DFT-HSE06 gives an O atom (bonded to 2 Al at 1.73 to 1.80 Å and 1 Ga at 2.15 Å; 0.3 Å into the amorphous Al2O3 from the interface) in a stack of Al₂O₃ film on the Ga-terminated GaSb(001) substrate (remark: one small model of the interface) a net charge on O from ground-state IAO population analysis of -0.88 e.
HSE06 on r²SCAN geometries predicts that an In atom (bonded to 5 O and 1 H; to 6 O without the defect; 2.22 Å from the defect) at an O vacancy holding two H (charge +2; as one H on metal and a hydroxyl; the missing O was bonded to 4 In; nearest metals In at 2.2 Å, In at 2.2 Å, In at 2.2 Å, In at 2.7 Å and In at 3.8 Å) in indium gallium oxide (amorphous, 3 In per 1 Ga) (remark: such values missed their lab check, which had only other elements; a learned potential made the glass; the sign means little, as η is near 1) has an indium-115 quadrupolar coupling C_Q of 152 MHz.
rev-vdW-DF2 predicts that an ordered monolayer of the carboxylic acid C13H26O2 (R-COOH → RCOO* + ½ H2, R = dodecyl) on clean tungsten (110) surface (packing density 4.72 molecules/nm², 1 per supercell) (remark: this kind of calculation missed its lab check; such changes were mostly too negative; a carboxylate has bent over, and binds through its carbon too) has a coating-induced work function change of -1.18 eV.
DFT-r2SCAN predicts that Al on Ge's site next to N on O's site in rutile GeO2 in P42/mnm (charge +4, C1 symmetry, atom: the defect's Al, with 4 O as neighbours) (remark: the defect has a further local mode, which wasn't calculated; further local modes may be missing) has a largest wavenumber from the one-atom partial Hessian (rest of the lattice frozen) of 657 cm⁻¹, a middle principal Einstein frequency of the atom with the rest of the lattice held fixed of 560 cm⁻¹ and an Einstein wavenumber along the softest principal axis (all other atoms fixed) of 392 cm⁻¹.
harmonic transition-state theory on r²SCAN+rVV10//rev-vdW-DF2 predicts that the reaction Ru(acac)2(CO)2* → Ru(acac)2(CO)* + CO* on Ru(0001) precovered with 5.7 CO per nm² (1.59 nm² cell, acac: acetylacetonate) (remark: the same calculation in rev-vdW-DF2 missed its lab check on clean surfaces' barriers; any barrier to entering the layer is left out; may be too fast, as any rise to the separated fragments isn't counted) has a log10 of the reactive uptake coefficient at 300 °C, excluding site blocking by the layer of 0.0.
PBE0-D3(BJ)/SMD//B3LYP-D4 gives the wet-etch step in which H₃PO₄ and H₃O⁺ in water jointly break the Si-O bond of the SiO₂ cluster model Si(OSiH₃)₂(OH)-OSiH₃ (1 M pre-complexed etchant, +3 explicit H2O, associative route, alternative to the lowest route found) (remark: this method missed its lab check) a Gibbs energy of activation at 25 °C taken as the largest increase from the reactants or any preceding minimum of 77.7 kJ mol⁻¹.
LAK ΔSCF on r²SCAN geometries gives an O atom (neighbours Ga at 1.94 Å (which has 4 O), In at 2.22 Å (5 O), In at 2.22 Å (5 O), In at 2.30 Å (6 O); 1.67 Å from the defect) at an O vacancy (charge +2; the missing O was bonded to 2 In, 1 Ga and 1 Zn; nearest metals In at 2.0 Å, Ga at 2.1 Å, In at 2.6 Å, Zn at 2.8 Å and Zn at 3.2 Å) in amorphous phase of In-Ga-Zn-O with 3:1:2 cation stoichiometry (remark: not checked against measurements; a learned potential made the glass; includes a lasting rearrangement of the glass; without the cell's charged background, about 0.2 eV higher per unit of positive charge) a core-electron binding energy shift ΔCEBE of O 1s from the O mean in the defect-free film of 0.81 eV.
r²SCAN ΔSCF on r²SCAN+rVV10 geometries predicts that a Si atom (in Cl5Si2; bonded to 2 Cl and Si, and to Al of the surface) of reacted Si2Cl6 (split into Cl5Si2 (on Al) and Cl (on Al)) on bare Al(111) surface (adsorbed at a surface density of 0.91 × 10¹⁴ per cm²) (remark: its lab check passed, but had no case like this; other products may be lower) has a Si 2p3/2 binding energy (referenced to the Fermi level, calibrated to one measured line) of 101.05 eV.
HSE06-D3(BJ)//r²SCAN+rVV10 gives the reaction PH2C(CH3)3(g) → PHC(CH3)3* + H* (dissociative adsorption; PHC(CH3)3 goes to the Al atom and H to the As atom) at two bonded surface atoms (bare Al and bare As) on clean AlAs(110) (1.36 nm² cell) (remark: its k-points omit Γ, so the gap may be too wide) a computed band gap of the thin slab before the reaction step (surface states included) of 2.20 eV, a slab HOMO energy vs. vacuum before reaction of -6.00 eV, an E_LUMO − E_vac of the slab before reaction of -3.81 eV, a computed thin-slab band gap including surface states at the transition state of 2.16 eV and a computed band gap of the thin slab with adsorbed products (surface states included) of 2.11 eV.
DFT-r2SCAN predicts that a Ga atom (bonded to 4 O; 3.67 Å from the defect) at an O vacancy holding two H (charge +2; as one H on metal and a hydroxyl; the missing O was bonded to 1 In and 2 Ga; nearest metals Ga at 1.8 Å, Ga at 1.9 Å, In at 2.5 Å, Ga at 3.2 Å and Ga at 3.6 Å) in amorphous In-Ga oxide (In:Ga = 1:5) (remark: such values missed their lab check; a learned potential made the glass; the sign means little, as η is near 1) has a ⁷¹Ga NMR quadrupolar coupling parameter C_Q of -11.1 MHz and an electric field gradient asymmetry parameter of 0.90.
HSE06 ΔSCF on r²SCAN+rVV10 geometries predicts that an F atom (in C5HF6O2; bonded to C; 3.2 Å above the adsorbate-free surface's top heavy atom; one of 3 alike) of reacted hexafluoroacetylacetone (enol) (split into C5HF6O2 (on Y) and H (on O)) on Y₂O₃(111) (bixbyite, fluorinated, bridging F at 3.1 nm⁻²) (adsorbed at a surface density of 0.52 × 10¹⁴ per cm²) (remark: its lab check passed, but had no case like this; other products may be lower) has a BE(F 1s) relative to E_vac of the surface prior to adsorption (single-line experimental calibration) of 693.41 eV.
rev-vdW-DF2 gives adsorbed CoH(PF₃)₄ on Si-terminated CoSi₂(111) carrying 8.1 pre-adsorbed H per nm² (surface cell area 1.49 nm²) (remark: this method missed its lab check on clean surfaces; the layer has a lower arrangement that the search missed) an adsorption energy E_ads (negative = bound) of -0.74 eV and an adsorption energy difference from the bare surface (positive if weaker) of -0.19 eV.